## Si(100)-(2×1) with every dimer capped by one OH and one H, the OH groups aligned on one side of the row, surface Si atom (bonded to H and 2 Si, and to S of the adsorbate; 1.4 Å below the adsorbate-free surface's top heavy atom) beside adsorbed atomic S, adsorbed at an areal density of 0.85/nm²
r2SCAN on r2SCAN+rVV10 geometries results
remark: a bond of the surface opens
Q_Bader of Si (ground state): 1.28 e
final-state partial charge on Si from Bader analysis, including the charge of the core hole: -0.06 e

## alpha-quartz silica (space group P3₂21, #154), Na-C pair (Naᵢ–C_{O}), charge state -1
r2SCAN results
Bader charge on a single Si atom at 0.7 Å from the defect centre: 3.13 e
Bader charge on a single O atom at 1.2 Å from the defect centre: -1.65 e
Bader charge on a single O atom at 1.5 Å from the defect centre: -1.64 e
Bader charge on a single O atom at 1.9 Å from the defect centre: -1.63 e
Bader charge on a single O atom at 2.9 Å from the defect centre: -1.57 e
Bader charge on a single O atom at 3.2 Å from the defect centre: -1.64 e